Computed values

formula; symmetry; case; measured; theory; remark; result
Ca2Cu9Sr; C2/m; -; -; DFT-HSE06; -; calculated band gap 0.00 eV
AgCa4CuN2; Amm2; (010) surface plane, t_film = 3.5 Å; -; DFT-r2SCAN; -; "mean distance to the nearest neighbour 2.303 Å; distance between the film's outermost nuclei 6.300 Å; shortest distance between two atoms 2.126 Å"
KNbO3; Pm; potassium-site zirconium, 1-in-6 replacement; -; DFT-HSE06; -; "calculated widest gap near the Fermi level 3.311 eV; calculated gap between filled and empty levels 0.000 eV"
Fe10Ga5Sn; Immm; -; -; DFT-r2SCAN; doubtful: it includes the strain energy of another functional's geometry; energy of mixing from Fe5Ga3 and Fe5Sn3 in the Cmmm structure 18.12 meV/atom
B2CPt2Th; I4/mmm; (100) surface plane, t_film = 7.6 Å; bulk B2CPt2Th (LuNi2B2C type, I4/mmm): band gap 0 eV (a metal, no gap); DFT-HSE06; -; calculated band gap 0.00 eV
PtAuAg2; R-3m; -; -; DFT-PBEsol; doubtful; density of states within about 0.4 eV of the Fermi level 0.372 states/eV per atom
CN3Nb2Ti2; P4/mmm; -; -; MACE-MPA-0 (machine-learned potential); -; "elastic constant C44 86.43 GPa; Poisson's ratio (Hill average) 0.301; longitudinal speed of sound in a polycrystal 8.203 km/s; transverse speed of sound in a polycrystal 4.378 km/s; elastic Debye temperature 666.6 K"
RuFeIr4; Pmmm; (110) surface, 4.4 Å film; -; TASK; doubtful: the cells may be in different spin or electronic states, so their differences needn't come from the stated change; net moment 0.67 μB per atom
Ca12GeO4SiSn2; Pmm2; -; -; DFT-HSE06; -; volume 21.8 Å³ per atom
Ga2InP2Sb; Cm; neutral gallium vacancy (next to 2 P and 2 Sb), 36 atoms per supercell, pure elements as reference; -; r2SCAN+D3(BJ)-ATM; doubtful; defect formation energy 3.02 eV
AlAs3In5Sb3; Amm2; arsenic-site selenium (next to 6 In), 1-in-12 replacement; -; DFT-PBEsol; -; "lattice constant a 17.42 Å; lattice constant b 5.707 Å; lattice constant c 5.914 Å; mean distance from the doped site to its 6 nearest neighbours 2.931 Å; change in volume per atom 0.205 %"
InSbTe2; P21/m; sheet, 1 layer; -; DFT-HSE06; -; calculated band gap 0.00 eV